We ran r²SCAN with a full core hole on an O atom (neighbours Ga at 1.86 Å (which has 4 O), Zn at 1.95 Å (4 O), In at 2.13 Å (6 O); 1.99 Å from the defect) at an O vacancy (charge +2; the missing O was bonded to 2 Ga and 1 Zn; nearest metals Ga at 2.1 Å, Zn at 2.2 Å, Ga at 2.6 Å, Zn at 3.0 Å and In at 3.2 Å) in amorphous InGaZnO4 (a-InGaZnO4) (remark: such values missed their lab check; a learned potential made the glass) and found that its defect-induced shift of the same atom's O K-edge onset is 0.48 eV and its centre-of-gravity shift of the O K-edge absorption spectrum with respect to the same atom in the defect-free cell is -0.06 eV.